First-principles data

Compound & Space group & System & Method & Remark & Result \\
\hline
the reaction SiCl2OC(CH3)(CHC(CH3)(O))* → acac* + SiCl2* on Si-terminated MnP-type RhSi(011) (axes b < a < c) & - & acac: acetylacetonate & harmonic transition-state theory on optB88-vdW//rev-vdW-DF2 & the same calculation in rev-vdW-DF2 missed its lab check on barriers; the saddle has no imaginary mode on a rigid slab & log10 of the rate constant of the forward reaction in s⁻¹ at 200 °C 4.2; log10 of the rate constant of the forward reaction in s⁻¹ at 300 °C 6.0; log10 of the rate constant of the forward reaction in s⁻¹ at 400 °C 7.2; log10 of the reverse rate constant in s⁻¹ at 300 °C, per site at unit coverages 9.8 \\
the 180° domain wall on (10-10) in wurtzite Zn0.750Mg0.250O & - & the zigzag inversion boundary IDB*, one random arrangement of 216 sites & r²SCAN+rVV10 & not checked against measurements & DW energy 174 mJ/m²; average barrier to domain-wall displacement by one step with the wall constrained to stay planar 220 mJ/m² \\
gas-to-solid reaction forming one TiSi2(s) from TiI4(g) and 4 SiH2Cl2(g), with 2 SiCl2(g), 4 HCl(g) and 4 HI(g) as by-products & - & - & rev-vdW-DF2 & this method missed its lab check, putting depositions too far uphill & ΔE_elec of reaction 8.37 eV; Gibbs reaction energy at 200 °C, all gases at 1 bar each 4.92 eV; Gibbs reaction energy at 300 °C, all gases at 1 bar each 4.27 eV; Gibbs reaction energy at 400 °C, all gases at 1 bar each 3.62 eV \\
Mo & Im-3m, #229 & substitutional Cu on the Mo site at the 1/2⟨111⟩ edge dislocation, b = 1/2⟨111⟩, line direction ⟨112⟩, slip plane (110), defect spacing of 7.7 Å along the line & RPBE on PBEsol geometries & the same calculation in r2SCAN missed its lab check in other metals & segregation energy to the dislocation, sign chosen so that positive means attraction 1.05 eV \\